* a Si dangling bond (backed by two Si and one O) near the interface of HfO2 on Si(001), 0.6 Å into the Si from interface 2, the lower (001) face of Si against HfO2, total charge 0, reaction: Si• + H2 → Si-H + H: HISS + transition-state theory with a kT/h prefactor (remark: one path at one site in one model; the released atom ends up bonded, not free; the same calculation in HSE06 missed its lab check) decadic logarithm of the forward rate constant in 1/s, corrected for zero-point energy, at 125 °C 5.8, decadic logarithm of the forward rate constant in 1/s, corrected for zero-point energy, at 400 °C 8.9, decadic logarithm of the ZPVE-corrected rate constant of the reverse reaction in s⁻¹ at 125 °C 6.0, decadic logarithm of the ZPVE-corrected rate constant of the reverse reaction in s⁻¹ at 400 °C 9.0
* Ni2Si (Pnma), randomly distributed Si vacancies, 12.0 per 100 lattice sites, or 36% of the Si sites: DFT (PBEsol) (remark: the lattice partly rebuilt itself on relaxing; not fully relaxed) r.m.s. atomic displacement √⟨u²⟩ relative to the lattice sites 0.38 Å, largest principal strain against the perfect crystal at equal volume (in any cell, uncertain by up to 2 points) 2.9 %
* aqueous reaction CH6O6Si4 (SMILES C[Si]12O[SiH]3O[SiH](O[SiH](O3)O1)O2) + H2O → CH8O7Si4 (SMILES C[Si]1(O)O[SiH]2O[SiH](O)O[SiH](O2)O1), undissociated molecules at 1 mol/L in pure water, no explicit solvent: PBE0-D3(BJ)/SMD//B3LYP-D4 (remark: checked against only a few measurements) Gibbs free energy change for the reaction at 25 °C -44.0 kJ mol⁻¹
* amorphous phase of In-Ga-Zn-O with 2:1:1 cation stoichiometry, In atom (bonded to 5 O; 3.32 Å from the defect) at an O vacancy (charge +2; the missing O was bonded to 1 In and 2 Ga; nearest metals In at 2.1 Å, Ga at 2.6 Å, Ga at 2.7 Å, Zn at 3.2 Å and In at 3.3 Å): HSE06 on r2SCAN geometries (remark: such values missed their lab check, which had only other elements; a learned potential made the glass) quadrupole coupling constant C_Q of ¹¹⁵In 218 MHz
* SiMe3(NHSiMe3) adsorbed on bare cubic TaN(100), distorted, coverage 0.65 per nm², intact: r2SCAN+rVV10 (remark: the thin slab distorts; the surface is metastable, as it has a lower form; at best metastable, as a reacted form is lower in r2SCAN+rVV10) substrate deformation energy E_def,sub 0.29 eV, energy cost of distorting the adsorbate from its free geometry to its adsorbed geometry 0.64 eV, interaction energy of the deformed adsorbate and surface -2.13 eV, E_c^nl contribution to E_ads -0.92 eV
* amorphous phase of In-Ga-Zn-O with 1:1:2 cation stoichiometry, 11 non-hydroxyl O atoms (those within 4 Å of the defect) at interstitial H (charge +1; as a hydroxyl; nearest metals Zn at 2.5 Å, Zn at 2.6 Å, In at 2.8 Å, Zn at 2.8 Å and Zn at 2.9 Å): r2SCAN meta-GGA (remark: not checked against measurements; a learned potential made the glass; without the cell's charged background, about 0.2 eV higher per unit of positive charge) average defect-induced change in the initial-state O 1s binding energy of the same atoms 0.10 eV
* a-HfF4, ligand transfer F* + Hacac → acac* + HF, which hands acac to a top Hf atom (originally bonded to 6 F), 1.39 nm² cell: r2SCAN+rVV10 (remark: one site of one small amorphous model) q_Bader(F, reacting atom) at the TS -0.73 e, q_Bader(Hf, reacting atom) at the TS 2.89 e, q_Bader(H, reacting atom) at the TS 0.69 e
* gaseous VOCl3, name: trichlorooxovanadium: binary-encounter-Bethe (BEB) theory on Hartree-Fock orbitals with an ωB97M-V threshold (remark: not checked against measurements; Hartree-Fock's electronic state may differ from DFT's) total ionization cross section at an incident electron energy of 100 eV 12.2 Å², total ionization cross section at an incident electron energy of 200 eV 9.89 Å², total ionization cross section at an incident electron energy of 500 eV 5.93 Å², total ionization cross section at an incident electron energy of 1000 eV 3.62 Å²